HSE06+D3(BJ) gives Sn2ZrS4Se2 (space group P3m1) a volume of 22.4 Å³/atom.